Simulation summary

HSE06 run on CsZnO (space group Immm) finished: theoretical band gap = 1.85 eV
r²SCAN run on Ti4Co3Cu (space group Pmmm) finished: Ti 3d partial density of states at the Fermi level per eV per Ti atom = 0.73, Co 3d partial density of states at the Fermi level per eV per Co atom = 0.20, Cu 3d partial density of states at the Fermi level per eV per Cu atom = 0.13
r²SCAN run on Y3PdN (space group Cmcm) (remark: metallic, and in good metals electrons carry most of the heat) finished: B/G = 4.26, longitudinal wave velocity = 4.46 km/s, S-wave velocity V_S = 1.88 km/s, mean sound velocity v_m = 2.13 km/s, Θ_D = 230 K, κ_ph,min = 0.60 W m⁻¹ K⁻¹
r²SCAN run on IrSe₂ (space group #62) finished: Ir–Se nearest-neighbor distance = 2.42 Å
r²SCAN run on CaIrInGa (space group #36) finished: theoretical electronic band gap E_g with SOC included = 0.00 eV
r²SCAN run on mullite-type Bi₂Ga₂Al₂O₉ finished: modulus of elasticity in shear = 67.6 GPa, Young's modulus (Y) = 170 GPa, Poisson coefficient = 0.26, density ρ = 6.75 g/cc, bulk modulus = 116 GPa, universal anisotropy index A^U = 0.42
r²SCAN run on Sr₂MgAg₃ (space group #8) finished: electronic density of states at the Fermi level N(E_F) = 0.49 per eV per atom
r²SCAN run on La₂Ni₂GeP (space group #187) finished: Ni–Ge nearest-neighbor distance = 2.36 Å, Ni–P nearest-neighbor distance = 2.36 Å, La–Ni nearest-neighbor distance = 3.12 Å
r²SCAN run on YMg₃Cu₂ (space group #194) finished: lightness in the CIE L*a*b* color space = 80, CIELAB red-green coordinate a* = 10, CIELAB yellow-blue coordinate b* = -7, CIELAB chroma = 12
r²SCAN run on Ca2Ru5Ga9 (space group I4/mmm) finished: Ca 3d partial density of states at the Fermi level per eV per Ca atom = 0.24, Ru 4d partial density of states at the Fermi level per eV per Ru atom = 0.37, Ga 4s partial density of states at the Fermi level per eV per Ga atom = 0.014, Ga 4p partial density of states at the Fermi level per eV per Ga atom = 0.16
r²SCAN with spin–orbit coupling run on V₂Rh₃Zn (space group #123) finished: orbital magnetic moment of vanadium with spins along c = 0.006 Bohr magnetons, V orbital moment for magnetization along the a axis = -0.003 Bohr magnetons
r²SCAN run on Ag₄Al₃ (space group #8) finished: V/N = 16.4 Å³/atom
r²SCAN run on Y₂W₄Al₃C₃ (space group #15) finished: average net Bader charge per Y atom = 1.61 e, average net Bader charge per W atom = 0.33 e, average net Bader charge per Al atom = 0.17 e, average net Bader charge per C atom = -1.68 e
r²SCAN+rVV10 run on C₁₂H₁₄N₆O (space group #9) finished: B/G = 2.78, longitudinal wave velocity = 3.50 km/s, S-wave velocity V_S = 1.73 km/s, mean sound velocity v_m = 1.94 km/s, Θ_D = 274 K, κ_ph,min = 0.87 W m⁻¹ K⁻¹
r²SCAN+rVV10 run on K₂Na₂CeS₄ (space group #12) finished: E above hull = 54 meV per atom, cohesive energy of the solid = 3.91 eV atom⁻¹, density ρ = 2.51 g/cc
r²SCAN run on VRhIrGa (space group #119) finished: free-carrier plasma frequency = 3.65 eV, Fermi-surface rms average of v_F = 3.58 ×10⁵ m/s, ρ·λ = 15.6 ×10⁻¹⁶ Ω m², minimum plasma frequency = 2.57 eV, ω_p,max = 5.16 eV, figure of merit ρλ along the optimal transport axis = 8.91 ×10⁻¹⁶ Ω m²